rupture of the Si–N linkage of Si(NH2)3–NHSi(OH)3 (a molecular model of silicon nitride) by HF and H3O⁺ acting together in water, 3 additional explicit water molecules, 1 M preassociated etchant, associative pathway by ωB97M-V/C-PCM//B3LYP-D4 (remark: this method missed its lab check) → Gibbs energy change from the isolated reactants to the fifth transition state (H transfer) at 25 °C -124.0 kJ/mol, ΔG for forming the fifth intermediate, an adduct, from the separate reactants at 25 °C -155.3 kJ/mol, Gibbs free energy change ΔG from the free reactants to the 6th intermediate (adduct) at 25 °C -130.7 kJ/mol, Gibbs energy of the seventh transition state relative to the separated reactants, Si-N breaks, 25 °C -107.0 kJ/mol